First-principles data

Formula & Theory & Remark & Result & measured \\
\hline
Fd-3m Ge(110) on Pm-3m Rb3AuO(110) & r²SCAN+rVV10 with HSE06 band edges & - & VBO (Ge relative to Rb3AuO) 0.77 eV; CBO (Ge relative to Rb3AuO) 0.47 eV & - \\
cubic MnS(100) covered by tetragonal ZrO2(001) & r²SCAN+rVV10 with HSE06 band edges & - & VBO (ZrO2 relative to MnS) -3.07 eV; CBO (ZrO2 relative to MnS) -0.19 eV & - \\
Pnma ThS2(001) on Fddd RuGa2(010) & r²SCAN+rVV10 with HSE06 band edges & - & VBO (ThS2 relative to RuGa2) -1.84 eV; CBO (ThS2 relative to RuGa2) -0.78 eV & - \\
I4/mcm SrS2(001) on F-43m CdSe(100) & r²SCAN+rVV10 with HSE06 band edges & - & VBO (SrS2 relative to CdSe) 1.05 eV; CBO (SrS2 relative to CdSe) 2.04 eV & - \\
cubic CaF2(111) covered by cubic BeS(110) & r²SCAN+rVV10 with HSE06 band edges & - & VBO (BeS relative to CaF2) 4.60 eV; CBO (BeS relative to CaF2) -0.82 eV & - \\
rhombohedral Bi2Te2Se(0001) covered by benitoite-type BaTiSi3O9(0001) & r²SCAN+rVV10 with HSE06 band edges & - & VBO (BaTiSi3O9 relative to Bi2Te2Se) -2.69 eV & - \\
tetragonal Ga2AsP(001) [zincblende (100)] covered by cubic MnSe(100) & r²SCAN+rVV10 with HSE06 band edges & - & VBO (MnSe relative to Ga2AsP) -0.37 eV; CBO (MnSe relative to Ga2AsP) 0.07 eV & - \\
tetragonal ThOTe(001) covered by monoclinic As2Se3(010) & r²SCAN+rVV10 with HSE06 band edges & - & VBO (As2Se3 relative to ThOTe) -0.22 eV; CBO (As2Se3 relative to ThOTe) 1.20 eV & - \\
trigonal GeO2(10-10) covered by orthorhombic Ta3N5(110) & r²SCAN+rVV10 with HSE06 band edges & - & VBO (Ta3N5 relative to GeO2) 2.37 eV; CBO (Ta3N5 relative to GeO2) -0.82 eV & - \\
monoclinic Cu2SiS3(010) covered by tetragonal SrO2(001) & r²SCAN+rVV10 with HSE06 band edges & - & VBO (SrO2 relative to Cu2SiS3) -0.13 eV; CBO (SrO2 relative to Cu2SiS3) 2.07 eV & - \\
R-3m GeSb2Te4(0001) on P212121 BaSiO3(001) & r²SCAN+rVV10 with HSE06 band edges & - & VBO (GeSb2Te4 relative to BaSiO3) 2.22 eV & - \\
cubic GaSb(100) covered by tetragonal CdZnTe2(001) [zincblende (100)], lattice match 2 & HSE06 & not checked against measurements & VBO (CdZnTe2 relative to GaSb) -0.54 eV; CBO (CdZnTe2 relative to GaSb) 0.35 eV & - \\
C2/m Ga4GeO8(20-1) on Pnma MgB4(100) & r²SCAN+rVV10 with HSE06 band edges & - & VBO (Ga4GeO8 relative to MgB4) -5.82 eV; CBO (Ga4GeO8 relative to MgB4) -2.25 eV & - \\
SiO2(100) [I-42d] covered by cubic BaSnO3(110) & r²SCAN+rVV10 with HSE06 band edges & - & VBO (BaSnO3 relative to SiO2) 1.66 eV; CBO (BaSnO3 relative to SiO2) -3.59 eV & - \\
NaCl-type HoN(100) covered by rhombohedral Ga2O3(10-11) & r²SCAN+rVV10 with HSE06 band edges & 4f levels left out & VBO (Ga2O3 relative to HoN) -2.55 eV; CBO (Ga2O3 relative to HoN) 1.26 eV & - \\
F-43m CuBr(110) on F-43m GaP(110) & HSE06 & not checked against measurements & VBO (CuBr relative to GaP) 0.00 eV; CBO (CuBr relative to GaP) -0.04 eV & - \\
cubic GaAs(100) covered by cubic ZnSe(100), lattice match 2 & HSE06 & - & VBO (ZnSe relative to GaAs) -0.58 eV & the interface of GaAs with ZnSe: valence band offset 0.96 eV (GaAs's edge is the higher) \\
InSe(0001) [P-6m2] covered by cubic ZrO2(111) & r²SCAN+rVV10 with HSE06 band edges & - & VBO (ZrO2 relative to InSe) -2.39 eV; CBO (ZrO2 relative to InSe) 1.50 eV & - \\
monoclinic Y2SiO5(20-1) covered by hexagonal WSe2(0001) & r²SCAN+rVV10 with HSE06 band edges & - & VBO (WSe2 relative to Y2SiO5) 2.01 eV; CBO (WSe2 relative to Y2SiO5) -3.14 eV & - \\
cubic Si(110) covered by zinc-blende BeTe(110), lattice match 3 & HSE06 & this method missed its lab check & VBO (BeTe relative to Si) -0.25 eV; CBO (BeTe relative to Si) 1.00 eV & - \\
α-CdP2(100) covered by hexagonal AlN(11-20) & r²SCAN+rVV10 with HSE06 band edges & - & VBO (AlN relative to CdP2) -1.69 eV; CBO (AlN relative to CdP2) 1.84 eV & - \\
monoclinic BaBiO3(010) covered by rhombohedral KNdS2(10-14) & r²SCAN+rVV10 with HSE06 band edges & 4f levels left out & VBO (KNdS2 relative to BaBiO3) -0.13 eV; CBO (KNdS2 relative to BaBiO3) 2.36 eV & - \\
tetragonal PbTiO3(100) covered by orthorhombic K2Se3(110) & r²SCAN+rVV10 with HSE06 band edges & - & VBO (K2Se3 relative to PbTiO3) 0.99 eV; CBO (K2Se3 relative to PbTiO3) -0.38 eV & - \\
I-42d ZnGeAs2(110) on I-42d ZnSiAs2(110) & r²SCAN+rVV10 with dielectric-dependent hybrid r²SCAN band edges & not checked against measurements & VBO (ZnGeAs2 relative to ZnSiAs2) 0.27 eV; CBO (ZnGeAs2 relative to ZnSiAs2) -0.53 eV & - \\